Formula & Case & Theory & Remark & Adsorption energy relative to the isolated gas-phase atom (positive = exothermic) [eV] \\
\hline
lone Pd ad-atom on Al(111) & unreacted with the surface & r²SCAN+rVV10 & this method missed its lab check & 4.59 \\
single Mn adatom on β-Si3N4(10-10) with 4.5 NH2 and 4.5 NH per nm² & unreacted with the surface & DFT-PBEsol & the same calculation in r2SCAN+rVV10 missed its lab check & 0.68 \\
single W atom adsorbed on the H-passivated Ge(100)-2×1 surface with one H per dimer atom & including any reaction with the surface & rev-vdW-DF2 & the same calculation in r2SCAN+rVV10 missed its lab check; an atom lies within the surface; it reacts with the surface, and a lower structure may well be missing & 5.99 \\
single Al adatom on bare rutile TiO2(110) & unreacted with the surface & rev-vdW-DF2 & the same calculation in r2SCAN+rVV10 missed its lab check; an atom lies within the surface; the intact adatom is only metastable; the program warned about an electronic state; depends on the slab's thickness & 4.66 \\
single Ir adatom on Si(111) passivated by one CH$_{3}$ per top-layer Si atom & unreacted with the surface & DFT-PBEsol & the same calculation in r2SCAN+rVV10 missed its lab check; may include a change of the surface itself; an atom lies within the surface & 6.80 \\
isolated Co adatom on the bare IrO$_{2}$(110) surface & unreacted with the surface & r²SCAN+rVV10 & this method missed its lab check; may include a change of the surface itself; the thin slab distorts & 4.03 \\
single Nb adatom on hydroxylated α-Al$_{2}$O$_{3}$(0001), with 15.3 bridging OH per nm² & unreacted with the surface & rev-vdW-DF2 & the same calculation in r2SCAN+rVV10 missed its lab check; rests on an intact structure that is metastable against reacting with the surface; the program warned about an electronic state & 1.48 \\
a single Bi adatom on bare MgO(100) & unreacted with the surface & HSE06+D3(BJ)//r²SCAN+rVV10 & the same calculation in r2SCAN+rVV10 missed its lab check & 0.69 \\
single Fe atom adsorbed on TiN(111) with a monolayer of NH in the positions the next N layer would occupy & unreacted with the surface & RPBE & the same calculation in r2SCAN+rVV10 missed its lab check; rests on an intact structure that is metastable against reacting with the surface; an idealized termination & 2.32 \\
a single Mg adatom on Ir(111) & unreacted with the surface & DFT-PBEsol & the same calculation in r2SCAN+rVV10 missed its lab check & 2.82 \\
single Sn adatom on the bare W termination of WC(0001) & unreacted with the surface & DFT-PBEsol & the same calculation in r2SCAN+rVV10 missed its lab check; the program warned about an electronic state & 4.29 \\
a single Fe adatom on monolayer 1T-PtSe2 & unreacted with the surface & rev-vdW-DF2 & the same calculation in r2SCAN+rVV10 missed its lab check; rests on an intact structure that is metastable against reacting with the surface & 2.34 \\
lone Nb ad-atom on Pt(111) & unreacted with the surface & DFT-PBEsol & the same calculation in r2SCAN+rVV10 missed its lab check; the program warned about an electronic state & 7.63 \\
isolated Ta adatom on a 1T-SnS$_{2}$ monolayer & including any reaction with the surface & r²SCAN+rVV10 & this method missed its lab check; it reacts with the surface, and a lower structure may well be missing; the program warned about an electronic state & 7.05 \\
single Re adatom on α-cristobalite SiO$_{2}$(101) with 4.9 F per nm² & unreacted with the surface & HSE06+D3(BJ)//r²SCAN+rVV10 & the same calculation in r2SCAN+rVV10 missed its lab check; rests on an intact structure that is metastable against reacting with the surface & 0.34 \\
lone Bi ad-atom on Ag(111) & unreacted with the surface & DFT-PBEsol & the same calculation in r2SCAN+rVV10 missed its lab check & 2.80 \\